{"formula": "rhombohedral NaVSe2", "sg": "R-3m", "xc": "r2SCAN", "total solar absorptance of an opaque surface [%]": 74, "VLT (10 nm film) [%]": 59, "average imaginary part of the interband relative permittivity (800–2500 nm)": 3.5}
{"formula": "monoclinic LiSrFeF6", "sg": "P21/c", "xc": "r²SCAN+U", "incompressibility [GPa]": 57}
{"formula": "tetragonal NiPdSn4", "sg": "P4/mmm", "xc": "r2SCAN", "cell volume per atom [Å3/atom]": 21}
{"formula": "orthorhombic Sc3Ag", "sg": "Immm", "xc": "r2SCAN", "intensity reflection coefficient at 450 nm [%]": 45, "intensity reflection coefficient at 550 nm [%]": 52, "intensity reflection coefficient at 633 nm [%]": 51, "intensity reflection coefficient at 650 nm [%]": 50}
{"formula": "Hf2CuGe4", "sg": "Cmcm", "xc": "r2SCAN", "D(EF) with spin-orbit interaction [per eV per atom]": 0.26}
{"formula": "Sr2AgZn", "sg": "P4/mmm", "xc": "r2SCAN", "4d orbital population per Ag atom (occupied states)": 9.9, "Ag 4d-band center vs. EF (occupied states) [eV]": -4.87, "3d orbital population per Zn atom (occupied states)": 10, "Zn 3d-band center vs. EF (occupied states) [eV]": -7.19}
{"formula": "CaScAl2", "sg": "P4/mmm", "xc": "r2SCAN", "average imaginary part of the interband relative permittivity (800–2500 nm)": 17}
{"formula": "orthorhombic La2Pd9Ga", "sg": "Cmmm", "xc": "r2SCAN", "imaginary part of the dielectric constant due to interband transitions at 3 eV": 12, "imaginary part of the dielectric constant due to interband transitions at 5 eV": 6.8}
{"formula": "rhombohedral MgHgBr2", "sg": "R-3m", "xc": "r²SCAN+rVV10 shifted to the HSE06 gap", "threshold energy for direct absorption of 1 per micrometer [eV]": 3.07, "calculated absorption onset relative to the band gap [eV]": 0.47, "threshold energy for direct absorption of 10 per micrometer [eV]": 3.07, "direct contribution to the absorption coefficient at 589 nm [per μm]": 0.00, "ideal PCE at 0.5 μm absorber thickness (direct transitions only) [%]": 3.1}
{"formula": "orthorhombic BaAsF5", "sg": "Pbcm", "xc": "r2SCAN", "2p orbital population per F atom (occupied states)": 5.7, "DOS-weighted average of E − E_VBM over occupied F 2p states [eV]": -3.21}
{"formula": "tetragonal BaAu2Sn2", "sg": "I4/mmm", "case": "119Sn Mössbauer spectrum", "xc": "r2SCAN", "Sn IS vs. CaSnO3 or SnO2 [mm/s]": 2.24, "Mössbauer quadrupole splitting of tin [mm/s]": 1.07, "main component Vzz of the EFG tensor at Sn [×10²¹ V/m²]": -12.9, "asymmetry parameter of the electric field gradient at Sn": 0.00}
{"formula": "tetragonal Ti2Ni2Cu2InAl", "sg": "P-4m2", "xc": "r2SCAN", "main component Vzz of the EFG tensor at Al [×10²¹ V/m²]": 0.31, "asymmetry parameter of the electric field gradient at Al": 0.00, "magnitude of the Al quadrupole coupling constant [MHz]": 1.11, "highest pure quadrupole resonance frequency of aluminum [MHz]": 0.334}